## polar orthorhombic (Pca21) HfO<sub>2</sub> with 75% Zr on the cation sites, the dopants filling adjacent cation planes in turn, normal to the a axis, relaxed lattice, Zr<sub>24</sub>Hf<sub>8</sub>O<sub>64</sub> simulation cell
r2SCAN+rVV10 results
average Born effective charge of Zr: 5.35 e
average Born effective charge of Hf: 5.28 e
average Born effective charge of O: -2.67 e